Calculated properties

Calculations on LiSrAs (Pnma) with r²SCAN yield an rms atomic displacement of lithium per Cartesian direction at 0 K of 0.093 Å, an rms atomic displacement of strontium per Cartesian direction at 0 K of 0.045 Å and an rms atomic displacement of arsenic per Cartesian direction at 0 K of 0.044 Å.